Computed values

LaCu2 in P6/mmm, (11-20) surface, 8.5 Å film / PBE+D4 / electronic DOS in a window of about ±0.2 eV centered on the Fermi energy 0.827 states/eV per atom
ε-Cu<sub>3</sub>Sn in Pmmn, (100)-oriented surface, slab thickness = 4.3 Å / LDA / electronic DOS in a window of about ±0.2 eV centered on the Fermi energy 0.517 states/eV per atom
TaWMo<sub>2</sub> in Fm-3m, (110)-oriented surface, slab thickness = 6.7 Å / r2SCAN+rVV10 (remark: doubtful) / electronic DOS in a window of about ±0.2 eV centered on the Fermi energy 0.975 states/eV per atom
MoRuGe2 in P21 / LDA / electronic DOS in a window of about ±0.2 eV centered on the Fermi energy 0.649 states/eV per atom
zinc-blende TlBi, (110)-oriented surface, slab thickness = 14.5 Å / r²SCAN (remark: doubtful: the cells may differ in a second way, such as a distortion that only some of them made, so their differences needn't come from the stated change) / electronic DOS in a window of about ±0.2 eV centered on the Fermi energy 0.146 states/eV per atom
ScGe (scandium monogermanide) in Cmcm / LDA / electronic DOS in a window of about ±0.2 eV centered on the Fermi energy 0.512 states/eV per atom / mean Fermi speed 4.311 10⁵ m/s
Ni3Ga2Sb2 in C2/m, (001) surface, 10.3 Å film / PBE / electronic DOS in a window of about ±0.2 eV centered on the Fermi energy 0.430 states/eV per atom
RuPd<sub>2</sub>NiGe<sub>2</sub> in P-4m2, (001)-oriented surface, slab thickness = 6.5 Å / PBEsol / electronic DOS in a window of about ±0.2 eV centered on the Fermi energy 1.205 states/eV per atom
V<sub>2</sub>N (divanadium nitride) in I4<sub>1</sub>/amd, (110)-oriented surface, slab thickness = 4.2 Å / PBEsol / electronic DOS in a window of about ±0.2 eV centered on the Fermi energy 1.169 states/eV per atom
NbVC in P3m1, (11-20) surface, 7.6 Å film / LDA / electronic DOS in a window of about ±0.2 eV centered on the Fermi energy 0.789 states/eV per atom
PtNiGeSi in P4mm / PBE (remark: doubtful) / electronic DOS in a window of about ±0.2 eV centered on the Fermi energy 0.224 states/eV per atom
TiSi (titanium monosilicide) in Cmmm / LDA / electronic DOS in a window of about ±0.2 eV centered on the Fermi energy 0.523 states/eV per atom
C54 titanium disilicide, (001)-oriented surface, slab thickness = 4.3 Å / PBEsol / electronic DOS in a window of about ±0.2 eV centered on the Fermi energy 0.774 states/eV per atom
GaAl2As3 in Immm / PBEsol / electronic DOS in a window of about ±0.2 eV centered on the Fermi energy 0.469 states/eV per atom
Mo<sub>2</sub>N (dimolybdenum nitride) in R-3m, (10-11)-oriented surface, slab thickness = 7.4 Å / WC / electronic DOS in a window of about ±0.2 eV centered on the Fermi energy 0.650 states/eV per atom
NiCu in C2/m, (100) surface, 4.0 Å film / PBEsol / electronic DOS in a window of about ±0.2 eV centered on the Fermi energy 1.175 states/eV per atom / spin polarization ratio near the Fermi energy -61.48 % / maximum atom-resolved spin moment 0.451 μ_B
CdO (cadmium monoxide) in Fm-3m / PBEsol+SOC / electronic DOS in a window of about ±0.2 eV centered on the Fermi energy 0.249 states/eV per atom / mean Fermi speed 2.252 10⁵ m/s
In2GaSe4 in P3m1 / PBE+D3(BJ) / electronic DOS in a window of about ±0.2 eV centered on the Fermi energy 0.447 states/eV per atom
NiSi, (010) film, about 10 Å thick, with Pd for the outermost Ni / PBEsol / electronic DOS in a window of about ±0.2 eV centered on the Fermi energy 0.313 states/eV per atom
ordered Zr<sub>0.5</sub>Ti<sub>0.5</sub>Si in Pmc2<sub>1</sub>, (010)-oriented surface, slab thickness = 10.3 Å / LDA / electronic DOS in a window of about ±0.2 eV centered on the Fermi energy 0.712 states/eV per atom
NiFe in R-3m, (10-10)-oriented surface, slab thickness = 5.1 Å / PBE / electronic DOS in a window of about ±0.2 eV centered on the Fermi energy 1.115 states/eV per atom / spin polarization ratio near the Fermi energy -68.79 % / maximum atom-resolved spin moment 2.933 μ_B
TiMoN<sub>2</sub> in P-3m1 / PBE (remark: doubtful) / electronic DOS in a window of about ±0.2 eV centered on the Fermi energy 0.270 states/eV per atom / mean Fermi speed 3.470 10⁵ m/s
Ca2N in R-3m / PBE+D3(BJ) / electronic DOS in a window of about ±0.2 eV centered on the Fermi energy 0.304 states/eV per atom / mean Fermi speed 4.591 10⁵ m/s
Zr<sub>2</sub>InC MAX phase in P6<sub>3</sub>/mmc, (10-10)-oriented surface, slab thickness = 8.7 Å / r²SCAN / electronic DOS in a window of about ±0.2 eV centered on the Fermi energy 0.616 states/eV per atom